1. tetragonal W₂Al (I4/mcm): GGA-PBEsol room-temperature resistivity 56.3 μΩ-cm